| Compound | Space group | Case | Theory | Surface energy γ [J m-2] |
|---|---|---|---|---|
| CaPd4Sb2(111) | P42/mnm, tetragonal | - | DFT-r2SCAN | 0.99 |
| ZrTi2S(023) | Cmcm, orthorhombic | - | DFT-r2SCAN | 1.98 |
| ordered Hf0.75Zr0.125Ti0.125(30-31) | P-6m2, hexagonal | - | DFT-r2SCAN | 1.98 |
| Fe7Sc(PO4)8(001) | P1, triclinic | - | r2SCAN+U | 0.61 |
| dibismuth tetroxide(20-1) | C2/c, monoclinic | - | DFT-r2SCAN | 0.88 |
| NaZn2F5(010) | Cmcm, orthorhombic | - | r2SCAN+rVV10 | 0.59 |
| Y4GeS3 | I4/mmm | (100) surface | r2SCAN+rVV10 | 0.89 |
| dirubidium carbonate(111) | P21/c, monoclinic | - | r2SCAN+rVV10 | 0.42 |
| Nb2MnFe3(0001) | P63/mmc, hexagonal | - | DFT-r2SCAN | 2.55 |
| Sr2Rh3P3(015) | Immm, orthorhombic | - | DFT-r2SCAN | 0.75 |
| IrZn15(0001) | P-6m2, hexagonal | - | DFT-r2SCAN | 0.77 |
| La2SbH3(20-1) | C2/m, monoclinic | - | DFT-r2SCAN | 0.51 |
| KAg7Ta4Nb4O24(101) | I4mm, tetragonal | - | DFT-r2SCAN | 1.12 |
| CdSnBi2(110) | I-42d, tetragonal | - | DFT-r2SCAN | 0.34 |
| Cu2SnTe2Se(100) | Imm2, orthorhombic | - | r2SCAN+rVV10 | 0.48 |
| VCrGeC(0001) | P-3m1, trigonal | NSP calculation | DFT-PBEsol | 2.25 |
| Mg8Hg3SnS12 | P1 | (1-34) surface | DFT-r2SCAN | 0.46 |
| Cs3AcF6 | P21/c | (10-2) surface | DFT-r2SCAN | 0.22 |
| CuTe2I | P21/c | (102) surface | r2SCAN+rVV10 | 0.27 |
| Mg3Pt5(221) | Cmmm, orthorhombic | - | r2SCAN+rVV10 | 1.80 |
| SnGe4Te4Se(10-14) | R3m, rhombohedral | - | r2SCAN+rVV10 | 0.46 |
| CrMn8Ni9Al18 | C2/m | (010) surface | DFT-r2SCAN | 1.76 |
| Sc4Bi3Te(10-12) | P63/mmc, hexagonal | - | r2SCAN+rVV10 | 1.03 |
| Mo3Al2C(310) | P4132, cubic | - | DFT (LDA) | 2.63 |